DFT results

When a C-for-O substitution neighboring a Ga-for-Si substitution in alpha-quartz silicon dioxide (charge -1, spin 1, about C1 symmetry, nucleus: O with 1 Si at 1.57 Å and 1 Ga at 1.82 Å, 2.97 Å from the atom with the most spin) is calculated with HSE, the principal component of A(¹⁷O) with the smallest absolute value is -9.41 MHz, the intermediate-magnitude principal value of the ¹⁷O hyperfine tensor is -9.89 MHz, the oxygen-17 hyperfine interaction tensor eigenvalue farthest from zero is -14.3 MHz and the core-polarization contribution to the ¹⁷O isotropic hyperfine coupling constant is 1.07 MHz.

When MoOCl4 adsorbed on amorphous Al2O3 with 7.2 F per nm² (1.11 nm² cell, gas at 10 Pa) is calculated with transition-state theory on ωB97M-V//r²SCAN+rVV10 (remark: not checked against measurements; includes a rearrangement of the surface; one patch of a glass that a learned potential made; the slab has a lower form), the log₁₀ of the equilibrium fractional surface coverage of the undissociated molecule at 250 °C, reactions excluded is -1.4.